Computed values

Li migration by the vacancy mechanism in RuSi in Pm-3m (on Si's site, paired with a vacancy of Si, rich limits set by the pure elements or spontaneous vacancies, ignoring other compounds) was studied in PBEsol on r2SCAN geometries (remark: the same calculation in r2SCAN missed its lab check; may not be converged with the cell's size; diffusion in real samples may be far faster), where its activation energy of diffusion with equilibrium vacancies, Ru-rich equals 2.65 eV and its activation energy of diffusion with equilibrium vacancies, Si-rich equals 3.57 eV. Within PBEsol on r2SCAN geometries, cadmium diffusing by the vacancy mechanism in Au in Fm-3m, cubic (on Au's site, paired with a vacancy of Au) (remark: the same calculation in r2SCAN missed its lab check on differences between solutes) is found to have an intrinsic diffusion activation energy (equilibrium vacancies) of 1.28 eV and a diffusion activation energy at constant vacancy concentration of 0.62 eV. Within RPBE on r2SCAN geometries, beryllium diffusing by the vacancy mechanism in WC in P-6m2, hexagonal (on C's site, paired with a vacancy of C, rich limits set by the pure elements or spontaneous vacancies, ignoring other compounds) (remark: the same calculation in r2SCAN missed its lab check; diffusion in real samples may be far faster) is found to have an activation energy of diffusion with equilibrium vacancies, W-rich of 4.58 eV and an activation energy of diffusion with equilibrium vacancies, C-rich of 4.99 eV. Within r2SCAN, iridium diffusing by the vacancy mechanism in ScAl in Pm-3m, cubic (on Sc's site, paired with a vacancy of Sc, rich limits set by the pure elements or spontaneous vacancies, ignoring other compounds) (remark: this method missed its lab check; may not be converged with the cell's size; diffusion in real samples may be far faster) is found to have an activation energy of diffusion with equilibrium vacancies, Sc-rich of 2.48 eV and an activation energy of diffusion with equilibrium vacancies, Al-rich of 1.50 eV. Within optB86b-vdW on r2SCAN geometries, Os migration by the vacancy mechanism in ZrN in Fm-3m (on N's site, paired with a vacancy of N, rich limits set by the pure elements or spontaneous vacancies, ignoring other compounds) (remark: the same calculation in r2SCAN missed its lab check; diffusion in real samples may be far faster) is found to have an activation energy of diffusion with equilibrium vacancies, Zr-rich of 3.19 eV and an activation energy of diffusion with equilibrium vacancies, N-rich of 6.00 eV. Within RPBE on r2SCAN geometries, nickel diffusing by the vacancy mechanism in TaN in P-62m, hexagonal (on Ta's site, paired with a vacancy of Ta, rich limits set by the pure elements or spontaneous vacancies, ignoring other compounds) (remark: the same calculation in r2SCAN missed its lab check; may not be converged with the cell's size; diffusion in real samples may be far faster) is found to have an activation energy of diffusion with equilibrium vacancies, Ta-rich of 5.32 eV and an activation energy of diffusion with equilibrium vacancies, N-rich of 3.35 eV. Within r2SCAN, antimony diffusing by the vacancy mechanism in NbN in P-6m2, hexagonal (on Nb's site, paired with a vacancy of Nb, rich limits set by the pure elements or spontaneous vacancies, ignoring other compounds) (remark: this method missed its lab check; diffusion in real samples may be far faster) is found to have an activation energy of diffusion with equilibrium vacancies, Nb-rich of 6.43 eV and an activation energy of diffusion with equilibrium vacancies, N-rich of 3.78 eV. Silicon diffusing by the vacancy mechanism in MoP in P-6m2, hexagonal (on Mo's site, paired with a vacancy of Mo, rich limits set by the pure elements or spontaneous vacancies, ignoring other compounds) was studied in PBEsol on r2SCAN geometries (remark: the same calculation in r2SCAN missed its lab check; a structure wasn't relaxed in its final electronic state; diffusion in real samples may be far faster), where its activation energy of diffusion with equilibrium vacancies, Mo-rich equals 5.62 eV and its activation energy of diffusion with equilibrium vacancies, P-rich equals 4.09 eV. Mo migration by the vacancy mechanism in RhAl in Pm-3m (on Rh's site, paired with a vacancy of Rh, rich limits set by the pure elements or spontaneous vacancies, ignoring other compounds) was studied in optB86b-vdW on r2SCAN geometries (remark: the same calculation in r2SCAN missed its lab check; diffusion in real samples may be far faster), where its activation energy of diffusion with equilibrium vacancies, Rh-rich equals 5.13 eV and its activation energy of diffusion with equilibrium vacancies, Al-rich equals 3.40 eV. Within RPBE on r2SCAN geometries, manganese diffusing by the vacancy mechanism in Ti<sub>2</sub>AlN in P6<sub>3</sub>/mmc, hexagonal (on Al's site, paired with a vacancy of Al) (remark: the same calculation in r2SCAN missed its lab check; diffusion in real samples may be far faster) is found to have an E<sub>a</sub> for diffusion, equilibrium c<sub>v</sub>, vs. bulk Al of 3.69 eV. Within r2SCAN, silver diffusing by the vacancy mechanism in Nb<sub>4</sub>N<sub>3</sub> in I4/mmm, tetragonal (on Nb's site, paired with a vacancy of Nb, rich limits set by the pure elements or spontaneous vacancies, ignoring other compounds) (remark: this method missed its lab check; diffusion in real samples may be far faster) is found to have an activation energy of diffusion with equilibrium vacancies, Nb-rich of 4.96 eV and an activation energy of diffusion with equilibrium vacancies, N-rich of 3.33 eV. Within r2SCAN, scandium diffusing by the vacancy mechanism in Ti<sub>2</sub>AlC in P6<sub>3</sub>/mmc, hexagonal (on Al's site, paired with a vacancy of Al) (remark: this method missed its lab check; a structure wasn't relaxed in its final electronic state; diffusion in real samples may be far faster) is found to have an E<sub>a</sub> for diffusion, equilibrium c<sub>v</sub>, vs. bulk Al of 4.05 eV.